First-principles data

amorphous In53Ga28Sn12Hf7 oxide; r2SCAN+rVV10 (remark: a learned potential made the glass); harmonic heat capacity (100 K) 0.166 J/(g K); harmonic heat capacity (150 K) 0.242 J/(g K); harmonic heat capacity (200 K) 0.301 J/(g K); harmonic heat capacity (250 K) 0.345 J/(g K); harmonic heat capacity (300 K) 0.377 J/(g K); harmonic heat capacity (400 K) 0.417 J/(g K)